Calculated properties

At the ωB97M-V/SMD//B3LYP-D4 level, HF₂⁻ attack on SiH₂(OH)–OSiH₃ (molecular model of HSQ) in water with cleavage of the Si–O bond (3 further explicit waters, etchant at 1 mol/L, associative path) (remark: this method missed its lab check; no saddle was found, so a constrained structure stands in for it) shows a Gibbs energy of the Si–O cleavage/H-transfer transition state TS2 at 25 °C relative to the reactants at infinite separation of 40.5 kJ/mol.